formula & space group & case & theory & remark & magnetization M [μB/atom] \\
\hline
MnTcF$_6$ & Fm$\bar{3}$m, no. 225 & ferromagnetic & r2SCAN0 & - & 0.25 \\
Pt$_3$Ir$_2$Co$_5$ & P3m1, no. 156 & - & DFT (r2SCAN) & - & 1.15 \\
MoTlBr$_6$ & Fm$\bar{3}$m, no. 225 & - & DFT-PBEsol & - & 0.12 \\
FeCo$_4$Cu$_3$ & Pmmm, no. 47 & - & DFT (LDA) & - & 1.12 \\
FePdNi & P$\bar{6}$m2, no. 187 & - & AM05 & - & 1.27 \\
MnNi$_{12}$Ag$_3$ & P4/mmm, no. 123 & - & hybrid DFT (HSE06) & doubtful: the cells may be in different spin or electronic states, so their differences needn't come from the stated change & 0.83 \\
CrCl$_2$ (chromium(II) chloride) & Cmc2$_1$, no. 36 & - & DFT (r2SCAN) & not the ground state & 1.33 \\
RhCo$_6$Pt & P4/mmm, no. 123 & -4.5% equibiaxial strain in (100) & DFT-PBEsol & - & 1.37 \\